First-principles data

Hf$_4$CoPd$_5$Sn$_4$ (space group P$\bar{4}$2m) by PBEsol -> density 11.40 g/cm³, energy above competing phases 90 meV/atom, states at Fermi level 0.30 per eV per atom
(110)-oriented MgMn$_2$Ga surface (space group I4/mmm) by r²SCAN -> work function 3.54 eV
NH$_4$CuF$_3$ (space group Fdd2) by r2SCAN+rVV10 -> computed band gap 1.10 eV
ZrOsTe (space group F$\bar{4}$3m) by r²SCAN -> net moment 0.00 μB per atom
PdF$_4$ (space group Fdd2), reaction: release_F2 by the RPA on a reaction (on r2SCAN's orbitals) -> energy to give off F2 by the RPA 1.50 eV per molecule
IrSbTe$_4$ (space group P2$_1$) by r2SCAN+rVV10 -> net moment 0.00 μB per atom
SnOS (space group R-3m) by r2SCAN+rVV10 -> energy of formation -1.07 eV per atom
Au$_5$Ge$_2$As$_3$ (space group Pnma) by r2SCAN+rVV10 -> volume 20.3 Å³ per atom
TiGe (space group Pnma), no spin by r²SCAN -> energy of formation -0.63 eV per atom
Cs$_3$Fe$_3$Ru$_4$O$_{16}$ (space group P$\bar{4}$3m) by r2SCAN+U -> volume 19.9 Å³ per atom
MgSb$_4$Te$_4$ (space group P$\bar{3}$m1), start: HSE06 by G0W0 from HSE06 with spin-orbit coupling -> margin of the class by G0W0 0.34 eV, inversion energy by G0W0 (negative if inverted) -0.37 eV
NiGaF$_5$ (space group P2$_1$/c) by r2SCAN+U -> net moment 0.00 μB per atom
Ni$_3$Mo$_8$N$_{12}$ (space group P312), j: 0.2, double counting: fixed, bands: r2scan, kelvin: 600 by r2SCAN+DMFT at 600 K with J = 0.2 eV and a fixed double counting -> magnetic ions' share of the states at the poorer edge of the gap by DMFT, taken as 0 if there is no gap or a wide band sets it 0.00 %
Co3Se4 (space group Cmce) by r²SCAN -> energy of formation -0.24 eV per atom [experimental value: Co0.75Se (alloy): formation enthalpy = -54.5 kJ/mol (298.15 K, recalculated from high-temperature measurements)]
NaSr$_8$Ta$_3$O$_{15}$ (space group P3) by r²SCAN (remark: the magnetic order is undecided) -> largest atomic moment 0.03 μB, magnetisation 0.05 T
In$_2$Ta$_2$O$_5$ (space group Cmcm) by r²SCAN -> density 7.31 g/cm³, energy above competing phases 36 meV/atom, cohesive energy 6.25 eV/atom, states at Fermi level 0.11 per eV per atom
MgTi4V7O16 (space group R-3m) by r2SCAN+U -> bulk modulus 179 GPa
SrNbWO$_6$ (space group Amm2) by r²SCAN -> density 6.37 g/cm³, energy above competing phases 57 meV/atom, cohesive energy 6.52 eV/atom, states at Fermi level 0.12 per eV per atom
Zr$_2$WMn$_2$Fe (space group Cmcm) by r²SCAN -> shear modulus 74 GPa, Young's modulus 186 GPa
CaMgGe$_2$O$_6$ (space group C2/c) by r²SCAN -> volume 11.9 Å³ per atom
GeSi$_2$Te$_5$ (space group P$\bar{1}$) by r2SCAN+rVV10 -> volume 33.8 Å³ per atom
As2Se3 (space group C2/m), (201) surface by r2SCAN+D4 -> surface energy 0.19 J/m²
LaCuZrN2 (space group P21/m), no spin by r²SCAN -> computed band gap 0.00 eV
MnGa$_3$O$_6$ (space group C2/m) by r2SCAN+U -> net moment 0.00 μB per atom